DFT results

| Compound | Theory | Remark | Result |
|---|---|---|---|
| individual Al adatom on Ru(0001) at +3% (tensile) in-plane biaxial strain | transition-state theory on r2SCAN+rVV10 | not checked against measurements | surface-diffusion hop rate per path, lowest-barrier direction, 25 °C 2.2e+08 s⁻¹; surface-diffusion hop rate per path, lowest-barrier direction, 100 °C 1.6e+09 s⁻¹; surface-diffusion hop rate per path, lowest-barrier direction, 250 °C 1.5e+10 s⁻¹; surface-diffusion hop rate per path, lowest-barrier direction, 400 °C 5.3e+10 s⁻¹ |
| one Co adatom on 0.25 ML Cl/Cu(111) | transition-state theory on RPBE | not checked against measurements; the added element's arrangement is assumed; the prefactor is assumed, and may be tenfold off | surface-diffusion hop rate per path, lowest-barrier direction, 25 °C 1.3e+09 s⁻¹; surface-diffusion hop rate per path, lowest-barrier direction, 100 °C 9.1e+09 s⁻¹; surface-diffusion hop rate per path, lowest-barrier direction, 250 °C 8.9e+10 s⁻¹; surface-diffusion hop rate per path, lowest-barrier direction, 400 °C 3.3e+11 s⁻¹ |
| isolated Pb adatom on Rh(111) | transition-state theory on PBEsol | the same calculation in r2SCAN+rVV10 missed its lab check on barriers | surface-diffusion hop rate per path, lowest-barrier direction, 25 °C 3.4e+10 s⁻¹ |